Q: What does PBE0-D3(BJ)//ωB97X-D3(BJ) give for the gas-phase dissociative electron attachment e⁻ + SiBrI3 → SiBrI2 + I⁻ (remark: not checked against measurements)?
A: The thermochemical threshold energy at 0 K is -0.15 eV.

Q: What does ωB97M-V without VV10//ωB97X-D3(BJ) give for gaseous GeHBr (name: bromogermylene) (remark: not checked against measurements)?
A: The mean static electronic polarizability is 8.48 Å³.

Q: What does DFT-HSE06 give for a N interstitial defect in baddeleyite-type hafnia (charge 0, spin 1/2, about C1 symmetry, nucleus: Hf with 7 O at 2.09 to 2.29 Å and 1 N at 2.19 Å, 2.19 Å from the atom with the most spin)?
A: The net spin on the atom (in its Voronoi cell) is -0.003 electrons and the net d spin on the atom (in its PAW sphere) is -0.005 electrons.

Q: What does DFT (LDA) give for Ti-doped polar orthorhombic Hf0.5Zr0.5O2 (Pca2₁) with Ti on 18.8% of cation sites (zero stress, single Hf13Zr13Ti6O64 SQS, single domain, axis 1 ∥ long axis, axis 3 ∥ P (fluorite reference)) (remark: not checked against measurements)?
A: The elastic constant C11 is 354 GPa, the elastic constant C22 is 388 GPa, the elastic constant C33 is 372 GPa, the elastic constant C23 is 123 GPa, the elastic constant C13 is 97 GPa and the elastic constant C12 is 135 GPa.

Task: estimate the collision-limit rate theory on ωB97M-V//ωB97X-D3(BJ) result for the gas-phase protolysis Cu(acac)2 + CH3OH → Cu(CH3O)(acac) + Hacac (Hacac: acetylacetone (enol), acac: acetylacetonate) (remark: this method missed its lab check on rates; no saddle was found, and the real rate may be far lower).
Answer: log10 of an upper bound on the rate constant in cm³ molecule⁻¹ s⁻¹ (100 °C, high-pressure limit) -21.8, log10 of an upper bound on the rate constant in cm³ molecule⁻¹ s⁻¹ (200 °C, high-pressure limit) -18.7, log10 of an upper bound on the rate constant in cm³ molecule⁻¹ s⁻¹ (300 °C, high-pressure limit) -16.7 and log10 of an upper bound on the rate constant in cm³ molecule⁻¹ s⁻¹ (400 °C, high-pressure limit) -15.2

Task: estimate the r²SCAN+rVV10 result for the band of the bend of SiH bonded to three Si (4 modes per cell) at the reacting site after the step SbH3(g) → SbH2* + H* (at two bonded surface atoms (bare Si and bare Si)) on otherwise H-passivated (110) surface of Si (simulation cell of 1.3 nm²) (remark: the product may have lower forms).
Answer: harmonic wavenumber (intensity-weighted mean) 629 cm-1 and harmonic wavenumber with D in place of H 473 cm-1

Task: estimate the PBE0-D3(BJ) result for gaseous ScCp2Cl.
Answer: shortest Sc-C distance (centre to ligand) 2.453 Å, longest Sc-C distance (centre to ligand) 2.468 Å, Sc-Cl distance (centre to ligand) 2.364 Å, intrinsic atomic orbital charge on the central Sc 1.29 e and Bader charge on the central Sc 1.85 e

Q: What does LDA + Kubo-Greenwood on PBEsol geometries give for amorphous Ti54B36N10 (a-Ti54B36N10) (simulated melt quench, clamped nuclei) (remark: the same calculation in r2SCAN missed its lab check on glasses; some light atoms bonded to each other; a learned potential made the glass)?
A: The residual resistivity is 205 μΩ cm.

Q: What does r²SCAN+rVV10//rev-vdW-DF2 give for CH3CNHC* → CH3CNC* + H* on Ru(0001) (remark: not checked against measurements)?
A: The reaction energy (each species adsorbed separately) is -0.22 eV.

Task: estimate the DFT-HSE06 result for a vacancy on the Al sublattice in sapphire (aluminum oxide) (charge +1, spin 1, about C1 symmetry, nucleus: O with 4 Al at 1.86 to 1.99 Å, 2.3 Å from the atom with the most spin) (remark: the state is in doubt).
Answer: net p spin on the atom (in its PAW sphere) 0.108 electrons

Task: estimate the PBEsol ΔSCF on r²SCAN+rVV10 geometries result for a Si atom (in Cl3Si; bonded to 3 Cl, and to O of the surface) of reacted SiCl4 (split into Cl3Si (on O) and Cl (on Zn)) on hydroxylated wurtzite ZnO(0001) with a bridging OH density of 5.6 × 10¹⁴ cm⁻² (adsorption density 0.92 nm⁻²) (remark: not checked against measurements; the slab has an unscreened polarization field; other products may be lower).
Answer: core-level Si 2p3/2 binding-energy shift (relative to Si bonded to 4 Cl in gaseous SiCl4) -3.73 eV

Q: What does PBE0-D3(BJ)//ωB97X-D3(BJ) give for the gas-phase ion-pair formation e⁻ + Si(SiMe3)F2 → SiF2⁻ + SiMe3⁺ + e⁻ (remark: not checked against measurements)?
A: The thermochemical threshold energy at 0 K is 7.34 eV.

Q: What does RPBE//rev-vdW-DF2 give for the reaction Al(C2H5)(acac)* → Al(acac)* + C2H5* on Al-terminated θ-CuAl2(001) (acac: acetylacetonate)?
A: The activation barrier from the adsorbed reactant is 1.13 eV.

Task: estimate the DFT-r2SCAN result for Ge on Ti's site in TiSi2 in Fddd (with a the shortest axis and c the longest) (remark: not checked against measurements).
Answer: formation energy relative to that of Ge's most stable site (extreme Ti-rich limit, where a native defect costs no energy) 5.47 eV, formation energy relative to that of Ge's most stable site (extreme Si-rich limit, where a native defect costs no energy) 0.00 eV and formation energy relative to that of Ge's most stable site (chemical potentials midway between their two extremes) 2.73 eV

Q: What does r²SCAN + T-matrix and Boltzmann transport give for a Li interstitial defect in diamond (carbon) (defect charge -1, carrier-phonon scattering not included) (remark: this method missed its lab check on dopants that give free carriers)?
A: The lattice thermal conductivity at 300 K (1e17 defects/cm³) is 2330 W/(m K), the lattice thermal conductivity at 300 K (1e18 defects/cm³) is 2250 W/(m K), the lattice thermal conductivity at 300 K (1e19 defects/cm³) is 1730 W/(m K), the lattice thermal conductivity at 300 K (1e20 defects/cm³) is 848 W/(m K) and the lattice thermal conductivity at 300 K (1e21 defects/cm³) is 351 W/(m K).

Q: What does ωB97M-V/SMD//B3LYP-D4 with 12 explicit outer waters give for Ti(H3SiO4)(OH)2(H2O)3⁺ (aq) (octahedral, singlet, ligand bound by 1 O, protonated at O ×3; ligand, in any protonation state: silicate)?
A: The total intrinsic atomic orbital charge on the outer waters is 0.50 e.

Q: What does rev-vdW-DF2//r²SCAN+rVV10 give for the ligand transfer F* + Al(CH3)3 → CH3* + AlF(CH3)2, which hands CH3 to a top Si atom (originally bonded to 3 O and 1 F) on α-cristobalite SiO2(101) at a surface fluorine density of 4.9 nm⁻² (cell area 1.63 nm²) (remark: r2SCAN+rVV10 missed its lab check on barriers; a higher saddle may lie on the way)?
A: The activation barrier (from the adsorbed state) is 0.59 eV, the transition-state energy (relative to the separated reactants) is 0.22 eV, the reverse barrier (from the adsorbed products) is 1.53 eV and the overall barrier (largest rise from any state to a later one, desorption included) is 0.59 eV.

Q: What does ωB97X-D3(BJ) give for gaseous NH2Br (name: bromoamine)?
A: The harmonic wavenumber (mode 1 of 6 in ascending order) is 644 cm-1, the harmonic wavenumber (mode 2 of 6 in ascending order) is 1015 cm-1, the harmonic wavenumber (mode 3 of 6 in ascending order) is 1148 cm-1, the harmonic wavenumber (mode 4 of 6 in ascending order) is 1604 cm-1, the harmonic wavenumber (mode 5 of 6 in ascending order) is 3507 cm-1 and the harmonic wavenumber (mode 6 of 6 in ascending order) is 3599 cm-1.

Q: What does DFT-HSE06 give for Al- and F-doped o-HfO2 (Pca2₁), Al on 12.5% of cation sites and F on 6.25% of anion sites (σ = 0, single SQS configuration, Hf28Al4O60F4) (remark: not checked against measurements; a more distorted form of the stress-free polar phase is lower)?
A: The mean optical permittivity is 4.15.

Task: estimate the r²SCAN+rVV10//rev-vdW-DF2 result for the cyclo-C(CH2CH3)CH2CH2CH2CH adsorption structure on Rh(111) (remark: the same calculation in rev-vdW-DF2 missed its lab check on binding energies; the slab's lower magnetic state isn't used).
Answer: harmonic free energy of adsorption at 10 Pa (200 °C) -0.52 eV, harmonic free energy of adsorption at 10 Pa (300 °C) -0.23 eV and harmonic free energy of adsorption at 10 Pa (400 °C) 0.05 eV

Q: What does DFT-r2SCAN give for lutetium monosilicide in Cmcm, orthorhombic (remark: not checked against measurements)?
A: The share of the projected density of states at the Fermi level (Lu s orbitals) is 2 %, the share of the projected density of states at the Fermi level (Lu p orbitals) is 2 %, the share of the projected density of states at the Fermi level (Lu d orbitals) is 75 %, the share of the projected density of states at the Fermi level (Si s orbitals) is 1 %, the share of the projected density of states at the Fermi level (Si p orbitals) is 18 % and the share of the projected density of states at the Fermi level (Si d orbitals) is 2 %.

Task: estimate the optB88-vdW//rev-vdW-DF2 result for the bimolecular surface reaction of Zn(C2H5)2F and MoOF3 adsorbates to MoO(C2H5)F3 and Zn(C2H5)F adsorbates on the (110) face of molybdenum (remark: the same calculation in rev-vdW-DF2 missed its lab check; a bond is so stretched that an adsorbate may be little more than its pieces; the barrier may be far too high, as the path may not begin at the reactant's lowest pose; only an estimate, as no saddle converged).
Answer: activation barrier from the separately adsorbed reactants 1.29 eV

Q: What does DFT-r2SCAN give for an O atom (bonded to 1 In and 2 Zn; 3.76 Å from the defect) at an O vacancy (charge +2; the missing O was bonded to 1 In, 1 Ga and 2 Zn; nearest metals Zn at 2.1 Å, Zn at 2.3 Å, In at 2.5 Å, Zn at 3.0 Å and Ga at 3.1 Å) in non-crystalline InGaZnO4 formed by cooling at 3 kelvin per picosecond (remark: not checked against measurements; a learned potential made the glass; includes a lasting rearrangement of the glass; without the cell's charged background, about 0.2 eV higher per unit of positive charge; with the core hole its sign may differ)?
A: The initial-state O 1s binding-energy shift (relative to its element's mean in the defect-free film) is 0.14 eV and the initial-state O 1s binding-energy shift (relative to the same atom without the defect) is 0.40 eV.

Task: estimate the r²SCAN+rVV10 result for a H interstitial defect in 3R-molybdenum disulphide (remark: a lower state may be missing).
Answer: unpaired electrons (charge +1) 0.0, unpaired electrons (charge 0) 1, unpaired electrons (charge -1) 0.0 and local moment on the H atom (charge 0, in its PAW sphere) 0.06 μB

Task: estimate the CCSD(T)//ωB97X-D3(BJ) result for gaseous BOF (name: fluorooxoboron) (remark: not checked against measurements; the ion is at best metastable).
Answer: adiabatic electron affinity -0.12 eV and anion vertical detachment energy 1.07 eV

Q: What does transition-state theory on HSE06-D3(BJ)//r²SCAN+rVV10 give for the reaction [C6H6N]* + Hf(NMe2)4 → NMe2* + [C6H6N]Hf(NMe2)3 (Hf(NMe2)4 = tetrakis(dimethylamido)hafnium) at a full inhibitor layer of aniline (bound by aniline + OH* → C6H6N* + H2O; 3.6 per nm²), less one molecule per cell, on wz-CoO(0001) with 5.7 bridging OH nm⁻², as a model of the native oxide on cobalt (in-plane cell area 1.40 nm², pressure of the gas 10 Pa) (remark: not checked against measurements; in the adsorbed product the ligand only bridges to the surface; with estimated vibrations)?
A: The Arrhenius activation energy of desorption of the gaseous product (250 °C) is 1.28 eV and the log10 of the rate constant of desorption of the gaseous product in s⁻¹ (250 °C) is 8.7.

Q: What does DFT-r2SCAN give for a Ga atom (neighbours O at 1.86, 1.93, 1.93 and 1.99 Å; nearest metal Ga at 2.90 Å; 1.85 Å from the defect) at an O vacancy (charge +1; the missing O was bonded to 3 Ga; nearest metals Ga at 1.8 Å, Ga at 1.8 Å, Ga at 2.8 Å, Ga at 3.1 Å and Ga at 3.6 Å) in amorphous Ga2O3 (remark: not checked against measurements; a learned potential made the glass; this method's Ga and In couplings were 30 to 70% too small in two measured radicals; the isotropic part lacks core polarization; this form is never the stable one in HSE06)?
A: The isotropic ⁶⁹Ga hyperfine coupling is 854 MHz, the principal ⁶⁹Ga hyperfine value (smallest in size) is 821 MHz, the principal ⁶⁹Ga hyperfine value (middle in size) is 823 MHz and the principal ⁶⁹Ga hyperfine value (largest in size) is 918 MHz.

Task: estimate the LDA on r²SCAN+rVV10 geometries result for the 180° wall between polar domains on the (10-10) plane of wurtzite Al0.667Mg0.222Ta0.111N (inversion domain boundary of zigzag IDB* type, one randomly generated alloy arrangement with 216 sites) (remark: not checked against measurements; the walls aren't all flat).
Answer: wall energy 205 mJ/m² and mean barrier for the wall to move one step, held flat 300 mJ/m²

Task: estimate the r²SCAN with HSE06 band edges result for Sb on the Si site in hafnon (hafnium orthosilicate) (remark: a charge may not be stable; such peaks were too low in GaN; this method missed its lab check on levels).
Answer: emission peak if radiative (hole capture at charge 0) 2.18 eV

Q: What does DFT-r2SCAN give for Sn at the coincidence-site interface formed by joining Cu(111) to Ru(0001) (one solute atom per 0.72 nm², with Ru strained -2.7% and -2.7% to fit a 13:12 surface-cell match at 16.1° rotation) (remark: not checked against measurements; an idealized interface, with no sites tried inside the Ru; the conductor would break within itself first)?
A: The free-surface segregation energy from a substitutional site in bulk Cu (negative if bound) (solute on the Ru fracture surface) is -1.52 eV.

Q: What does ωB97M-V//ωB97X-D3(BJ) give for the fragmentation [CN]⁺ → [N]⁺ + C (gas phase) (parent molecule: cyano radical) (remark: not checked against measurements)?
A: The dissociation energy at 0 K is 8.15 eV.

Task: estimate the CCSD(T)//ωB97X-D3(BJ) result for the unimolecular decomposition of SiH2(OSiH3)(g) to SiH(OSiH3)(g) and H(g) (remark: not checked against measurements).
Answer: bond dissociation energy at 0 K 2.41 eV